Calculated properties

[PET-MAD-S 1.6 (machine-learned potential)] Mo2As3 (C2/m, #12): average volume per atom = 17.8 Å3/atom
[HISS] NaTaO3 (Pm-3m, #221), constrained to the NaUO3 lattice (remark: doubtful): electron effective mass m* = 0.50 m_e